## α-cristobalite SiO2(101) surface with 4.9 single silanol groups/nm², reaction O-H* + GeMe4 → O-GeMe3* + CH4 (first ligand exchange), in-plane supercell area of 1.63 nm²
r2SCAN+rVV10 results
remark: so low a frequency is only rough
transition-state ν_imag (lower bound): 116 cm^-1